DFT results

[ωB97M-V/SMD//B3LYP-D4] TS1 (In(OH)₂(H₂O)-SbH₂ + HBr, In–Sb cleavage, InSb cluster model, aq.), 3 further explicit waters, etchant at 1 mol/L, its parts already together, a path on which the metal first binds the new group; at this point: In-Br forms (remark: the vibrations don't confirm a saddle): In-Sb Wiberg bond order (bond to the leaving group) = 1, intrinsic atomic orbital charge on the central In = 1.12 e, intrinsic atomic orbital charge on the leaving Sb = 0.15 e, In-Br Wiberg bond order (forming bond) = 0.24